Simulation summary

- AgCrS2 (R3m, No. 160): r²SCAN bulk modulus K 84 GPa
- C12H6N4O2S2 (P21/c, No. 14): r2SCAN+rVV10 number of electrons in occupied 2p states per N atom 3.3, mean energy of the filled nitrogen 2p states measured from the valence band edge -4.26 eV, number of electrons in occupied 3p states per S atom 3.7, mean energy of the filled sulfur 3p states measured from the valence band edge -3.61 eV
- CsCuPaTe3 (Cmcm, No. 63): r2SCAN+rVV10 number of electrons in occupied 5p states per Cs atom 6.0, mean energy of the filled cesium 5p states measured from the valence band edge -9.24 eV, number of electrons in occupied 3d states per Cu atom 9.8, mean energy of the filled copper 3d states measured from the valence band edge -2.55 eV, number of electrons in occupied 6d states per Pa atom 2.6, number of electrons in occupied 5f states per Pa atom 1.9
- Ca2Cu3ZnAl4 (P-4m2, No. 115): r²SCAN mean atomic volume 18 A^3/atom
- La2CoPd3Ge4 (P4mm, No. 99): r²SCAN real part of the dielectric constant at a wavelength of 633 nm -0.96, absorptive part ε2 of the complex permittivity for 633 nm light 11
- Y2RuPt3Si4 (P-4m2, No. 115): r²SCAN shortest Pt–Si bond length 2.41 angstrom, shortest Ru–Si bond length 2.43 angstrom, shortest Y–Pt bond length 3.14 angstrom
- Na3NbF7 (Cm, No. 8): r²SCAN net spin moment 0.1 μ_B/atom
- RaAl2Si2O8 (P-3): r²SCAN shortest Si–O bond length 1.59 angstrom, shortest Al–O bond length 1.70 angstrom, shortest Ra–O bond length 2.93 angstrom